Calculations on a two-dimensional crystal of Ga₂S₃ with HSE06@PBE yield an ionisation energy of 7.09 eV.